With rigid-ion Morse (force field), we obtain for cubic SrTiO3 (space group Pm-3m) (+1.5% uniaxial strain along [111]) a lowest zone-center optical phonon frequency (negative if imaginary) of 157.0 1/cm.
Calculations on CuPt-ordered InP0.5As0.5 (space group R3m) (+1% uniaxial strain along [0001], other dimensions held) with PET-OMAD-S (machine-learned potential) yield a lowest zone-center optical phonon frequency (negative if imaginary) of 48.45 1/cm.
Calculations on L12 Pd3Au (space group Pm-3m) (-1% biaxial strain in the (110) plane) with DFT (PBE) yield a lowest zone-center optical phonon frequency (negative if imaginary) of 117.8 1/cm.
Calculations on the indium gold oxide InAuO (space group P4/mmm) with MACE-MPA-0 (machine-learned potential) yield a lowest zone-center optical phonon frequency (negative if imaginary) of -149.5 1/cm.
With DFT (PBEsol), we obtain for ordered Ge0.125Si0.875 (space group Pm) (+2.4% uniaxial strain along [001]) a lowest zone-center optical phonon frequency (negative if imaginary) of 76.65 1/cm.
With Stillinger-Weber (force field), we obtain for Cd4SSe2Te (space group Pm) a lowest zone-center optical phonon frequency (negative if imaginary) of 67.50 1/cm.
Calculations on AlB2N3 (space group P63mc) (-0.5% biaxial strain in the (0001) plane) with DFT (LDA) yield a lowest zone-center optical phonon frequency (negative if imaginary) of 120.9 1/cm and a one-third of the trace of the high-frequency dielectric tensor of 4.841.
Calculations on CsCl-type PdIn (+3% biaxial strain in the (001) plane) with PET-MAD-S 1.6 (machine-learned potential) yield a lowest zone-center optical phonon frequency (negative if imaginary) of 120.7 1/cm.